Computed values

With r2SCAN, we obtain for La2Ta2O5Se2 (I4/mmm) a reflectance trough wavelength of 650 nm and a reflectivity at the bottom of the spectral dip of 7 %. With r2SCAN, we obtain for hexagonal Lu5 Ni1 Pb3 (#193) a reflectance trough wavelength of 540 nm and a reflectivity at the bottom of the spectral dip of 47 %. With r2SCAN, we obtain for orthorhombic Al1 Rh6 Zn5 (#65) a reflectance trough wavelength of 590 nm and a reflectivity at the bottom of the spectral dip of 46 %. With r2SCAN, we obtain for Y3PdPt2InSn2 (Amm2) a reflectance trough wavelength of 480 nm and a reflectivity at the bottom of the spectral dip of 44 %. Calculations on tetragonal Ga3 Y2 Zn5 (#115) with r2SCAN yield a reflectance trough wavelength of 400 nm and a reflectivity at the bottom of the spectral dip of 54 %. Calculations on tetragonal Ag1 Au3 Ca2 Ga4 (#115) with r2SCAN yield a reflectance trough wavelength of 720 nm and a reflectivity at the bottom of the spectral dip of 65 %. With r2SCAN, we obtain for TiTaFeRu (P4mm) a reflectance trough wavelength of 460 nm and a reflectivity at the bottom of the spectral dip of 53 %. Calculations on tetragonal Al1 Mg1 Pd2 (#123) with r2SCAN yield a reflectance trough wavelength of 430 nm and a reflectivity at the bottom of the spectral dip of 29 %. Calculations on tetragonal Ag1 C1 Hf2 Ti1 (#123) with r2SCAN yield a reflectance trough wavelength of 560 nm and a reflectivity at the bottom of the spectral dip of 45 %. With r2SCAN, we obtain for tetragonal Ca4 In5 Y1 (#123) a reflectance trough wavelength of 700 nm and a reflectivity at the bottom of the spectral dip of 58 %. With r2SCAN, we obtain for tetragonal Al4 La1 Rh1 Si2 (#123) a reflectance trough wavelength of 410 nm and a reflectivity at the bottom of the spectral dip of 49 %. Calculations on NbRuPt (Cmcm) with r2SCAN yield a reflectance trough wavelength of 460 nm and a reflectivity at the bottom of the spectral dip of 58 %. With r2SCAN, we obtain for Cu12Ge3Si (P4/mmm) a reflectance trough wavelength of 420 nm and a reflectivity at the bottom of the spectral dip of 39 %. Calculations on tetragonal Ag6 Ba1 Ge2 (#123) with r2SCAN yield a reflectance trough wavelength of 720 nm and a reflectivity at the bottom of the spectral dip of 56 %. Calculations on CaRhCuGe2 (I-4m2) with r2SCAN yield a reflectance trough wavelength of 500 nm and a reflectivity at the bottom of the spectral dip of 30 %. Calculations on orthorhombic Nb1 Ta6 W1 (#65) with r2SCAN yield a reflectance trough wavelength of 560 nm and a reflectivity at the bottom of the spectral dip of 42 %. With r2SCAN, we obtain for hexagonal Ga3 Sc1 (#194) a reflectance trough wavelength of 660 nm and a reflectivity at the bottom of the spectral dip of 62 %. With r2SCAN, we obtain for cubic Co2 Fe1 Si1 (#225) a reflectance trough wavelength of 410 nm and a reflectivity at the bottom of the spectral dip of 43 %. Calculations on Sr2Pd2ZnGa (Ibam) with r2SCAN yield a reflectance trough wavelength of 430 nm and a reflectivity at the bottom of the spectral dip of 47 %. With r2SCAN, we obtain for monoclinic Ni1 S4 Ti2 (#8) a reflectance trough wavelength of 510 nm and a reflectivity at the bottom of the spectral dip of 37 %. Calculations on rhombohedral Al6 Au1 Dy2 Si4 (#166) with r2SCAN yield a reflectance trough wavelength of 480 nm and a reflectivity at the bottom of the spectral dip of 47 %. Calculations on monoclinic Au1 N1 Ni4 (#15) with r2SCAN yield a reflectance trough wavelength of 390 nm and a reflectivity at the bottom of the spectral dip of 46 %. Calculations on orthorhombic La1 Ru6 Sc5 (#71) with r2SCAN yield a reflectance trough wavelength of 440 nm and a reflectivity at the bottom of the spectral dip of 41 %. Calculations on hexagonal C1 In1 Ta2 (#194) with r2SCAN yield a reflectance trough wavelength of 600 nm and a reflectivity at the bottom of the spectral dip of 44 %. With r2SCAN, we obtain for Sr2Pd4GaSi3 (P-4m2) a reflectance trough wavelength of 670 nm and a reflectivity at the bottom of the spectral dip of 68 %. With r2SCAN, we obtain for tetragonal Al1 Mo14 W1 (#123) a reflectance trough wavelength of 500 nm and a reflectivity at the bottom of the spectral dip of 56 %. With r2SCAN, we obtain for tetragonal Al4 In1 Sr2 Zn3 (#115) a reflectance trough wavelength of 500 nm and a reflectivity at the bottom of the spectral dip of 52 %. With r2SCAN, we obtain for orthorhombic Ga2 Ni1 Y1 (#63) a reflectance trough wavelength of 410 nm and a reflectivity at the bottom of the spectral dip of 42 %. With r2SCAN, we obtain for tetragonal As1 Ca1 Zr1 (#139) a reflectance trough wavelength of 470 nm and a reflectivity at the bottom of the spectral dip of 28 %. With r2SCAN, we obtain for hexagonal Co6 Ge4 Sc1 Si2 (#191) a reflectance trough wavelength of 630 nm and a reflectivity at the bottom of the spectral dip of 35 %. With r2SCAN, we obtain for hexagonal Cd2 Dy1 (#191) a reflectance trough wavelength of 500 nm and a reflectivity at the bottom of the spectral dip of 42 %. With r2SCAN, we obtain for tetragonal Cu1 Lu1 Sb2 (#129) a reflectance trough wavelength of 520 nm and a reflectivity at the bottom of the spectral dip of 47 %.